Simulation summary

Calculations on a sheet of NbSeTe (P63mc) (3 layers) with LDA (remark: doubtful) yield a work function of 5.34 eV.
Calculations on the (010) surface of W4Ag (Fmmm) (8.9 Å film) with GGA-PBE yield a work function of 4.64 eV.